Simulation summary

With r2SCAN+rVV10, we obtain for C14H18BrNO3 [P-1, #2] a field gradient Vzz (N) of -9.67 ×10²¹ V/m², a field gradient's asymmetry (N) of 0.28, a quadrupole coupling size (N) of 4.78 MHz, a highest NQR line (N) of 3.92 MHz, a field gradient Vzz (Br) of 72.5 ×10²¹ V/m² and a field gradient's asymmetry (Br) of 0.05.

Calculations on YMg3Pd2 [P6/mmm, #191] with r²SCAN yield a field gradient Vzz (Pd) of 4.76 ×10²¹ V/m², a field gradient's asymmetry (Pd) of 0.00, a quadrupole coupling size (Pd) of 76.0 MHz and a highest NQR line (Pd) of 22.8 MHz.

Calculations on Na3Ca4(PO4)3(TeO3) [P63, #173] with r²SCAN yield a field gradient Vzz (Na) of 1.14 ×10²¹ V/m², a field gradient's asymmetry (Na) of 0.66, a quadrupole coupling size (Na) of 2.88 MHz, a highest NQR line (Na) of 1.54 MHz, a field gradient Vzz (P) of 1.27 ×10²¹ V/m² and a field gradient's asymmetry (P) of 0.91.

With r²SCAN, we obtain for yttrium oxyorthogermanate [Pnma, #62] a field gradient Vzz (Ge) of 7.85 ×10²¹ V/m², a field gradient's asymmetry (Ge) of 0.66, a quadrupole coupling size (Ge) of 37.2 MHz and a highest NQR line (Ge) of 5.98 MHz.

With r2SCAN+rVV10, we obtain for C10H13NO5Rh [P-1, #2] a field gradient Vzz (N) of -6.93 ×10²¹ V/m², a field gradient's asymmetry (N) of 0.21, a quadrupole coupling size (N) of 3.43 MHz, a highest NQR line (N) of 2.75 MHz, a field gradient Vzz (Rh) of -15.3 ×10²¹ V/m² and a field gradient's asymmetry (Rh) of 0.24.

Calculations on LaAgSi [Immm, #71] with r²SCAN yield a field gradient Vzz (Si) of 1.89 ×10²¹ V/m² and a field gradient's asymmetry (Si) of 0.46.

With r2SCAN+rVV10, we obtain for CuI [P4/nmm] a field gradient Vzz (Cu) of -0.83 ×10²¹ V/m², a field gradient's asymmetry (Cu) of 0.00, a quadrupole coupling size (Cu) of 4.44 MHz, a highest NQR line (Cu) of 2.22 MHz, a field gradient Vzz (I) of 13.9 ×10²¹ V/m² and a field gradient's asymmetry (I) of 0.00.

With r2SCAN+rVV10, we obtain for Gd6CoTe2 [P-62m, #189] a field gradient Vzz (Co) of 10.7 ×10²¹ V/m², a field gradient's asymmetry (Co) of 0.00, a quadrupole coupling size (Co) of 109 MHz, a highest NQR line (Co) of 23.4 MHz, a field gradient Vzz (Te) of -9.47 ×10²¹ V/m² and a field gradient's asymmetry (Te) of 0.00.

Calculations on Cs2PbUS4 [P2/m, #10] with r2SCAN+rVV10 yield a field gradient Vzz (Pb) of 1.69 ×10²¹ V/m² and a field gradient's asymmetry (Pb) of 0.03.

Calculations on HoCu3Fe4O12 [Im-3, #204] with r2SCAN+U yield a field gradient Vzz (Ho) of 0.00 ×10²¹ V/m², a field gradient Vzz (Cu) of -12.8 ×10²¹ V/m², a field gradient's asymmetry (Cu) of 0.33, a quadrupole coupling size (Cu) of 68.2 MHz, a highest NQR line (Cu) of 34.7 MHz and a field gradient Vzz (Fe) of -1.08 ×10²¹ V/m².

With r²SCAN, we obtain for Rb2Pd(NO2)2Cl2 [Cmce] a field gradient Vzz (Rb) of 1.42 ×10²¹ V/m², a field gradient's asymmetry (Rb) of 0.67, a quadrupole coupling size (Rb) of 4.57 MHz, a highest NQR line (Rb) of 2.45 MHz, a field gradient Vzz (N) of -7.69 ×10²¹ V/m² and a field gradient's asymmetry (N) of 0.31.

With r²SCAN, we obtain for Gd3Al2 [P42/mnm, #136] a field gradient Vzz (Al) of 0.55 ×10²¹ V/m², a field gradient's asymmetry (Al) of 0.54, a quadrupole coupling size (Al) of 1.96 MHz and a highest NQR line (Al) of 0.559 MHz.

With r2SCAN+rVV10, we obtain for Rb3SbH2 [P-1, #2] a field gradient Vzz (Sb) of 43.3 ×10²¹ V/m², a field gradient's asymmetry (Sb) of 0.06, a quadrupole coupling size (Sb) of 569 MHz and a highest NQR line (Sb) of 171 MHz.

With r²SCAN, we obtain for BaMg2ZnGe [I4mm] a field gradient Vzz (Ge) of 5.06 ×10²¹ V/m², a field gradient's asymmetry (Ge) of 0.00, a quadrupole coupling size (Ge) of 24.0 MHz and a highest NQR line (Ge) of 4.00 MHz.

Calculations on AgUSe3 [R-3] with r2SCAN+rVV10 yield a field gradient Vzz (Ag) of 0.76 ×10²¹ V/m², a field gradient's asymmetry (Ag) of 0.00, a field gradient Vzz (Se) of -6.09 ×10²¹ V/m² and a field gradient's asymmetry (Se) of 0.20.

Calculations on Y8P3NTe4 [R-3m, #166] with r²SCAN yield a field gradient Vzz (P) of -0.76 ×10²¹ V/m², a field gradient's asymmetry (P) of 0.85, a field gradient Vzz (N) of 0.09 ×10²¹ V/m², a field gradient's asymmetry (N) of 0.00, a quadrupole coupling size (N) of 0.045 MHz and a highest NQR line (N) of 0.034 MHz.

Calculations on barium sulfide [P63/mmc, #194] with r2SCAN+rVV10 yield a field gradient Vzz (Ba) of -8.01 ×10²¹ V/m², a field gradient's asymmetry (Ba) of 0.00, a quadrupole coupling size (Ba) of 45.7 MHz, a highest NQR line (Ba) of 22.9 MHz, a field gradient Vzz (S) of -0.73 ×10²¹ V/m² and a field gradient's asymmetry (S) of 0.00.

Calculations on Ca2Rh4GaSn3 [P-4m2] with r²SCAN yield a field gradient Vzz (Ca) of 0.63 ×10²¹ V/m², a field gradient's asymmetry (Ca) of 0.08, a quadrupole coupling size (Ca) of 0.618 MHz, a highest NQR line (Ca) of 0.132 MHz, a field gradient Vzz (Ga) of -0.83 ×10²¹ V/m² and a field gradient's asymmetry (Ga) of 0.00.

Calculations on Sr2MgPt3As4 [P-4m2, #115] with r²SCAN yield a field gradient Vzz (Sr) of -1.12 ×10²¹ V/m², a field gradient's asymmetry (Sr) of 0.91, a quadrupole coupling size (Sr) of 8.28 MHz, a highest NQR line (Sr) of 1.28 MHz, a field gradient Vzz (Mg) of -0.06 ×10²¹ V/m² and a field gradient's asymmetry (Mg) of 0.00.

With r2SCAN+rVV10, we obtain for CsAuTiSe3 [C2/m, #12] a field gradient Vzz (Cs) of 4.82 ×10²¹ V/m², a field gradient's asymmetry (Cs) of 0.04, a quadrupole coupling size (Cs) of 0.400 MHz, a highest NQR line (Cs) of 0.086 MHz, a field gradient Vzz (Ti) of 2.49 ×10²¹ V/m² and a field gradient's asymmetry (Ti) of 0.12.

Calculations on CsIn3O5 [Pnma, #62] with r²SCAN yield a field gradient Vzz (Cs) of -9.72 ×10²¹ V/m², a field gradient's asymmetry (Cs) of 0.04, a quadrupole coupling size (Cs) of 0.806 MHz and a highest NQR line (Cs) of 0.173 MHz.

With r²SCAN, we obtain for Na2YOsO6 [P21/c, #14] a field gradient Vzz (Na) of -0.65 ×10²¹ V/m², a field gradient's asymmetry (Na) of 0.20, a quadrupole coupling size (Na) of 1.64 MHz, a highest NQR line (Na) of 0.823 MHz, a field gradient Vzz (Y) of 2.11 ×10²¹ V/m² and a field gradient's asymmetry (Y) of 0.42.

Calculations on Ba2Cu4Zn5 [C2/m, #12] with r²SCAN yield a field gradient Vzz (Ba) of 5.83 ×10²¹ V/m², a field gradient's asymmetry (Ba) of 0.70, a quadrupole coupling size (Ba) of 33.3 MHz and a highest NQR line (Ba) of 18.0 MHz.

With r²SCAN, we obtain for Sc2PdZn [P4/mmm] a field gradient Vzz (Sc) of -0.10 ×10²¹ V/m², a field gradient's asymmetry (Sc) of 0.00, a quadrupole coupling size (Sc) of 0.554 MHz, a highest NQR line (Sc) of 0.119 MHz, a field gradient Vzz (Pd) of -3.23 ×10²¹ V/m² and a field gradient's asymmetry (Pd) of 0.00.